Calculated properties

Compound & Symmetry & Case & Functional & Remark & Isotropic ³¹P hyperfine coupling constant [MHz] & Axial hyperfine parameter b of phosphorus-31 (with A∥ = a + 2b) [MHz] \\
\hline
zinc-blende GaP & F-43m & Mg on Ga's site next to a vacancy of P, charge +1, spin 1/2, about C3v symmetry, nucleus: P with 4 Ga at 2.36 to 2.37 Å, 5.78 Å from the atom with the most spin, mean of 3 alike & HSE06 & this charge is never the stable one; the isotropic part lacks core polarization & 8.85 & 2.62 \\